Calculated properties

Zn₄HfSnO₈ (F4̄3m, no. 216) | DFT (PBEsol) | bulk modulus 170 GPa
YInN₂ (P4/mmm, no. 123) | DFT (PBE) | density of states at the Fermi level 0.013 states/eV per atom
Hf₂TiN₃ (Immm, no. 71) | DFT (PBE) | density of states within about 0.2 eV of the Fermi level 0.388 states/eV per atom
Ga3As2Sb (Imm2), (010) surface, 18.5 Å film | DFT (PBE) (remark: doubtful: it includes the strain energy of another functional's geometry) | surface energy 0.56 J/m²
Ni₄AgCuSnSb (I4̄m2, no. 119) | PET-OMat-S (machine-learned potential) | bulk modulus 136 GPa
WC-type niobium nitride, (112̄0) facet, 8.9 Å slab | r2SCAN meta-GGA | work function 4.16 eV [experimental value: NbN (phase not stated): work function = 3.92 eV]
LaIr₃B₂ (P6/mmm, no. 191), Ba-for-La substitution, dopant: Ba, 25% | LAK | density of states within about 0.4 eV of the Fermi level 0.206 states/eV per atom
ordered Sn₀.₃₇₅Ge₀.₆₂₅ (Amm2, no. 38) | PET-OMat-S (machine-learned potential) | volume 28.6 Å³ per atom